Simulation summary

intermetallic TbPt2Zn (space group Fm-3m, No. 225) by PBE (remark: 4f moments left out) → magnetic moment 0.0 Bohr magnetons per atom
K4Mn5Fe3As8 (potassium manganese iron arsenide) (space group C222, No. 21) by r2SCAN → magnetic moment 0.0 Bohr magnetons per atom
LiTiF3 (lithium titanium fluoride) (space group Fddd, No. 70) by r²SCAN+U → magnetic moment 0.0 Bohr magnetons per atom
Lu2Mo2Ni15 (space group R-3m) by r2SCAN → magnetic moment 0.3 Bohr magnetons per atom
Sc2AlGe2 (scandium aluminum germanide) (space group P4/mbm, No. 127) by r2SCAN → magnetic moment 0.0 Bohr magnetons per atom
K6MgSi8 (potassium magnesium silicide) (space group Pnnm, No. 58) by r2SCAN → magnetic moment 0.0 Bohr magnetons per atom
Y2V2O3S2 (space group I4/mmm) by r²SCANh → magnetic moment 0.0 Bohr magnetons per atom
MoCoGe (molybdenum cobalt germanide) (space group F-43m, No. 216) by r2SCAN → magnetic moment 0.3 Bohr magnetons per atom
intermetallic ReNiAl2 (space group I4/mmm, No. 139) by r2SCAN → magnetic moment 0.0 Bohr magnetons per atom
La4Co2O9 (lanthanum cobalt oxide) (space group P2, No. 3) by r²SCAN+U → magnetic moment 0.0 Bohr magnetons per atom
Cs2BiCuCl6 (cesium bismuth copper chloride) (space group P4mm, No. 99) by HSEsol → magnetic moment 0.0 Bohr magnetons per atom
CaNiBN (space group P4/nmm) by PBE → magnetic moment 0.0 Bohr magnetons per atom
intermetallic CePd2Al5 (space group Immm, No. 71) by r2SCAN → magnetic moment 0.0 Bohr magnetons per atom
CaLaMgH7 (space group I4mm) by r2SCAN → magnetic moment 0.0 Bohr magnetons per atom
CuBF5 (space group P21) by r2SCAN → magnetic moment 0.0 Bohr magnetons per atom
Zr2Pt2BeSi (zirconium platinum beryllium silicide) (space group Pmc21, No. 26) by r2SCAN → magnetic moment 0.0 Bohr magnetons per atom